Simulation summary

With rev-vdW-DF2, we obtain for HfCl$_4$ on an otherwise clean W(110) surface (non-dissociative adsorption, θ = 0.88 nm⁻²) a length of the shortest adsorbate-to-surface Hf-W bond of 2.76 Å.